## amorphous SiO2 with 4.1 OH per nm², C atom (in C3H8ClOSi; bonded to 3 H and C) of the adsorbed product of the step O-Si(nPr)Cl2* + H2O → O-Si(nPr)Cl(OH)* + HCl (earlier: Si(nPr)Cl3 binds at O-H and loses Cl as HCl), coverage 0.69 per nm²
PBEsol ΔSCF on r²SCAN+rVV10 geometries results
remark: not checked against measurements; one small patch, and a learned potential made the glass; the surface is metastable, as it has a lower form; the product may have lower forms
core-level C 1s binding-energy shift (relative to C bonded to 3 H and C in gaseous Si(nPr)Cl3): -0.70 eV

## amorphous InGaZnO4 (cooled at 3 K/ps), Ga atom (bonded to 5 O; 2.11 Å from the defect) at an O vacancy holding two H (charge +2; as one H on metal and a hydroxyl; the missing O was bonded to 3 Ga; nearest metals Ga at 1.6 Å, Ga at 2.1 Å, Ga at 2.7 Å, Ga at 2.9 Å and In at 3.4 Å)
LAK on r²SCAN geometries results
remark: such values missed their lab check; a learned potential made the glass; includes a lasting rearrangement of the glass
⁷¹Ga quadrupolar coupling constant C_Q: 22.3 MHz